{"compound": "scandium trialuminide", "space_group": "Pm-3m", "system": "Cu₃Au-type, simple shear on the (111) plane in the [-1-12] direction, other stress components relaxed", "method": "r2SCAN", "remark": "past the first instability in r2SCAN", "lowest phonon frequency (over a small supercell's wavevectors without the translations, negative if imaginary, at 21% shear strain) [THz]": -1.70, "lowest phonon frequency (over a small supercell's wavevectors without the translations, negative if imaginary, at 24.5% shear strain) [THz]": -2.63, "lowest phonon frequency (over a small supercell's wavevectors without the translations, negative if imaginary, at 28% shear strain) [THz]": -3.21}
{"compound": "clean (001)-oriented C54 TiSi₂ surface", "system": "C atom (bonded to 3 F, and to Si of the surface) of intact adsorbed CF3, 0.64 nm⁻² coverage", "method": "PBEsol ΔSCF on r2SCAN+rVV10 geometries", "remark": "its lab check passed, but had no case like this; the thin slab distorts; the surface is metastable, as it has a lower form", "core-level C 1s binding energy (from the Fermi level, calibrated to one measured line) [eV]": 290.53}
{"compound": "MgO", "space_group": "Fm-3m", "system": "N on O's site next to a vacancy of O, charge +2, spin 1/2, about C2 symmetry, nucleus: Mg with 5 O at 2.08 to 2.13 Å and 1 N at 2.22 Å, 2.22 Å from the atom with the most spin, mean of 2 alike", "method": "DD-PBE0 on HSE06 geometries", "net spin on the atom (in its Voronoi cell) [electrons]": -0.003}
{"compound": "bare β-Si3N4(0001)", "system": "C atom (in CH3; bonded to 3 H, and to Si of the surface; one of 2 alike) of reacted AlMe2(OiPr) (split into Al (on N), 2 × CH3 (on Si) and C3H7O (on Si)), coverage 0.67 per nm²", "method": "r2SCAN ΔSCF on r2SCAN+rVV10 geometries", "remark": "not checked against measurements; the surface is metastable, as it has a lower form; other products may be lower", "core-level C 1s binding-energy shift (relative to C bonded to 3 H and Al in gaseous AlMe2(OiPr)) [eV]": -0.08, "initial-state part of the C 1s shift (relative to C bonded to 3 H and Al in gaseous AlMe2(OiPr)) [eV]": 1.19, "final-state (screening) part of the C 1s shift (relative to C bonded to 3 H and Al in gaseous AlMe2(OiPr)) [eV]": -1.27}
{"compound": "an O vacancy near the interface of amorphous Al2O3 on ZnO(11-20)", "system": "1.7 Å into the amorphous Al2O3 from interface 1, at a site bonded to 3 Al", "method": "HSE06", "remark": "one site in one model; one charge is only metastable; this method missed its lab check; includes rebonding", "vertical level above valence band of ZnO (charge 0 to +1) [eV]": 1.49, "relaxation energy after the vertical transition (charge 0 to +1) [eV]": 1.29, "mass-weighted displacement ΔQ between the charge states (+1/0) [amu^½ Å]": 5.6}
{"compound": "excess fluorine atom in a-Ta₅₀Si₂₀N₃₀", "system": "averaged over cells, tunneling neglected", "method": "RPBE + harmonic transition-state theory on rescaled r2SCAN geometries and vibrations", "remark": "not checked against measurements; a most stable site has a host atom moved to another place, and a lower one may have been missed; the glass itself settled at a site, which makes this unsure; for H in metallic glasses such barriers are mostly above the measured ones; a learned potential made the glass; may be off by several orders of magnitude", "log10 of the diffusivity in m²/s (25 °C)": -46.3, "log10 of the diffusivity in m²/s (100 °C)": -38.4, "log10 of the diffusivity in m²/s (400 °C)": -24.3}
{"compound": "V_O near the SiO₂/Si₀.₇₅Ge₀.₂₅(110) interface, Si₀.₇₅Ge₀.₂₅ strained to Si", "system": "0.1 Å into the Si0.75Ge0.25 from interface 1, total charge 0, reaction: Si-Si + H2O → Si-OH + H-Si", "method": "HISS", "remark": "one path at one site in one model; an end point may not be fully relaxed; not checked against measurements", "forward barrier [eV]": 1.64, "reverse barrier [eV]": 2.27, "reaction energy (final less initial state) [eV]": -0.63}
{"compound": "interstitial O atom beneath the Ru(10-11) surface", "system": "1.5 O/nm², most stable site at a depth of 2.15–4.3 Å", "method": "BEEF-vdW on rescaled rev-vdW-DF2 geometries", "remark": "the same calculation in rev-vdW-DF2 missed its lab check on pure metals", "absorption energy (O taken from gaseous H2O minus H2, negative if exothermic) [eV]": 3.55, "energy relative to O on the surface [eV]": 4.02}
{"compound": "clean TiO₂ anatase (101)", "system": "etch step *OH + *OH → *O + H2O(g) (H2O forming from OH and a neighbouring OH; once the site has reacted with 2 HBr), 1.16 nm² supercell", "method": "rev-vdW-DF2//r2SCAN+rVV10", "remark": "not checked against measurements; the initial surface may have a lower form", "reaction energy (to the separated products) [eV]": 1.12, "reaction energy (to the adsorbed products, before desorption) [eV]": 0.45}
{"compound": "4H-SiC(0001) with a single hydrogen atom chemisorbed on each first-layer Si atom", "system": "etch step (*C)3Si• + C2F6(g) → (*C)3SiF + CF3(CF2)(g) (the dangling bond taking F from C2F6), 0.98 nm² supercell", "method": "HSE06-D3(BJ)//r2SCAN+rVV10", "remark": "not checked against measurements; on the hexagonally stacked one of this polytype's two terraces", "adsorption energy before reaction (negative if bound) [eV]": -0.19, "reaction energy (from the separated reactants to the separated products) [eV]": -1.26, "reaction energy (from the separated reactants to the adsorbed products, before desorption) [eV]": -1.46, "desorption energy of the gaseous product [eV]": 0.21}
{"compound": "the gas-phase protolysis In(CH3)3 + CH3CH(CH3)OH → In(CH3CH(CH3)O)(CH3)2 + CH4", "method": "ωB97X-D3(BJ)", "In-O distance (new bond in the first product) [Å]": 2.00, "In-O Mayer bond order (new bond in the first product)": 0.88, "Hirshfeld charge on the In in the first product [e]": 0.64, "H-C distance (new bond in the second product) [Å]": 1.10, "H-C Mayer bond order (new bond in the second product)": 1.00}
{"compound": "surface reaction CH₃CHC_ads → CH₂CHC_ads + H_ads on single-crystal Rh(100)", "method": "optB88-vdW//rev-vdW-DF2", "remark": "the same calculation in rev-vdW-DF2 missed its lab check", "activation barrier from the adsorbed reactant [eV]": 0.61}
{"compound": "otherwise H-covered Si(110)", "system": "band of the bend of SiH bonded to Ge and two Si (mixed with the bend of SiH bonded to three Si; 2 modes per cell) at the reacting site after the step SiHCl3(g) → SiHCl2* + Cl* (at two bonded surface atoms (bare Ge and bare Ge)), 1.3 nm² cell", "method": "PBEsol", "remark": "the product may have lower forms", "harmonic wavenumber (intensity-weighted mean) [cm-1]": 591}
{"compound": "Ga-Zn-O in the amorphous phase (Ga:Zn at. ratio 1:5)", "system": "O atom (bonded to 4 Zn; 3.51 Å from the defect) at interstitial H (charge -1; as a hydroxyl; nearest metals Zn at 2.4 Å, Ga at 2.4 Å, Zn at 2.5 Å, Zn at 2.7 Å and Zn at 2.7 Å)", "method": "r2SCAN", "remark": "not checked against measurements; a learned potential made the glass; metals trap two of the electrons, and in HSE06 such forms are almost never as stable as charge +1; includes a lasting rearrangement of the glass; without the cell's charged background, about 0.2 eV higher per unit of positive charge; with the core hole its sign may differ", "initial-state O 1s binding-energy shift (relative to its element's mean in the defect-free film) [eV]": 0.25, "initial-state O 1s binding-energy shift (relative to the same atom without the defect) [eV]": -0.29}
{"compound": "the reaction IrCl* → Ir* + Cl* on Al/Ir-terminated IrAl(110) precovered with 6.8 Al(CH3) per nm²", "system": "1.02 nm² cell", "method": "RPBE//rev-vdW-DF2", "remark": "only an estimate, as no saddle converged; the top lies below the separated reactants or products", "activation barrier from the adsorbed reactant [eV]": 1.72, "energy of the transition state less that on the clean surface, both relative to the gas [eV]": -0.41}
{"compound": "normal spinel magnesium aluminate", "system": "Gd_Al", "method": "r2SCAN with HSE06 band edges + a polaron self-interaction correction", "remark": "such peaks were too low in GaN", "emission peak if radiative (electron capture at charge +1) [eV]": 5.40}